When BaNi5Ga3 (Cmcm) is calculated with r²SCAN, the ΔHf is -0.29 eV per atom.
When Cu3AuSn (P213, #198) is calculated with r²SCAN, the ΔHf is 0.12 eV per atom.
When K2Bi2SnSe6 (P-31m, #162) is calculated with r2SCAN+rVV10, the ΔHf is -0.76 eV per atom.
When Pr6Fe13As (I4/mcm, #140) is calculated with r²SCAN, the ΔHf is -0.14 eV per atom.